Calculated properties

crystal & space group & method & shortest center-to-vertex distance in the Ca coordination polyhedron [Å] & distance from calcium to the furthest atom in its first coordination sphere [Å] \\
\hline
CaMo$_2$O$_5$ & P2$_1$/m, No. 11 & DFT (r2SCAN) & 2.388 & 2.414 \\
Ca$_2$Ge$_4$AsP$_3$ & Pm, No. 6 & r²SCAN+rVV10 & 2.885 & 2.946 \\
double perovskite Ca$_3$WO$_6$ & - & hybrid DFT (HSE06) & 2.270 & 2.755 \\
BaCa3Zn4Ge4 & C2/m & DFT (r2SCAN) & 3.167 & 3.412 \\